According to HISS+SOC, a (100) slab of HgBa2PSb (P2_1/m) (7.6 Å film) has an E_vac − E_CBM of 2.31 eV.
At the PBEsol level, the (110) surface of CrIrAl2 (Fm-3m) (4.2 Å film) shows a nearest-neighbor distance averaged over all atoms of 2.583 Å, a film thickness measured between the outermost atomic centers of 2.415 Å and a shortest nearest-neighbor distance of 2.555 Å.